* CsIrSe₂ (R3̄m, No. 166): DFT-r2SCAN average electron effective mass 0.34 m₀
* GaAl₃AsP₂Sb (Cm, No. 8): DFT-HSE06 avg. distance from P to its 4 NNs 2.411 angstrom, avg. distance from As to its 4 NNs 2.471 angstrom
* In₃BP₄ (Pmm2, No. 25): HSE12s calculated band gap Eg 1.1 eV
* cotunnite-type zirconia (Pnma, No. 62): r²SCAN+D3(BJ) lowest Γ-point phonon frequency excluding acoustic modes (imaginary reported as negative) 115.8 1/cm, one-third of the trace of the high-frequency dielectric tensor 5.759, direction-averaged n(0) 2.400 [measured: ZrO2 (phase not stated): electronic permittivity 4.8 (from refractive index squared), refractive index 2.2 (average index)]
* SiGe (R3̄m, No. 166), +3% biaxial strain in the (11-20) plane: Tersoff (force field) strain energy per atom 21.02 meV/atom, mean in-plane normal stress in the tension-positive convention 5.036 GPa
* In2Ga3AlP2As4 (P1): DFT-PBEsol hole effective mass (harmonic mean over directions) 0.152 m₀, arithmetic mean of the Voigt and Reuss shear moduli 37.43 GPa, VRH Young's modulus 94.97 GPa, ω_max(Γ) of the simulation cell 391.4 1/cm, Ga₅AlP₂As₄–In₅AlP₂As₄ mixing energy (R3 endmembers as reference) 10.17 meV/atom, VRH Poisson's ratio 0.269
* silver gallium sulfide (R3m, No. 160): DFT-PBEsol calculated band gap Eg 0.6 eV [measured: AgGaS2 (chalcopyrite, I-42d): band gap 2.55 eV]
* Mg₄TeSe₃ (Pm3̄m, No. 221): rSCAN (remark: doubtful: it includes the strain energy of another functional's geometry) MgSe–MgTe mixing energy (Fm3̄m endmembers as reference) 46.85 meV/atom
* Au3In2Sn (R32): PET-OMat-S (machine-learned potential) lowest Γ-point phonon frequency excluding acoustic modes (imaginary reported as negative) 28.28 1/cm
* TaRuBi (F4̄3m, No. 216): DFT-r2SCAN calculated smallest valence-to-conduction band gap at the same k-point 1.118 eV
* V₃CuAg (Cmcm, No. 63): DFT (LDA) (remark: doubtful: it includes the strain energy of another functional's geometry) ΔHf 0.1 eV per atom
* InCu₂Sn₄ (R3̄m, No. 166), -2% biaxial strain in the (11-20) plane: DFT-PBEsol cell volume per atom 22 Å^3/atom
* Ti₂HgIBr₃ (Cm, No. 8): HSEsol calculated band gap Eg 0.6 eV
* Ag₂Al₂SSe₃ (C2, No. 5): DFT-HSE06 calculated band gap Eg 2.5 eV
* half-Heusler ScPdBi (F4̄3m, No. 216): PET-OMAD-S (machine-learned potential) ΔHf -0.9 eV per atom
* Ca₂Co₄B₄ON (Cmmm, No. 65): CHGNet 0.3.0 (machine-learned potential) cell volume per atom 11 Å^3/atom